Computed values

We ran r2SCAN+U on alpha-F4Mn and found that its one-dimensional r.m.s. amplitude of vibration of manganese atoms at 0 K is 0.040 angstrom and its one-dimensional r.m.s. amplitude of vibration of fluorine atoms at 0 K is 0.064 angstrom.

When Ag7AlF12 (P-1, triclinic) is calculated with r2SCAN and HSE06, the ε∞ is 4.63, the ionic permittivity is 8.29, the real part of the refractive index is 2.15, the birefringence is 0.802, the reflectivity below the band gap is 0.133 and the αel is 35.5 Å³ per formula unit.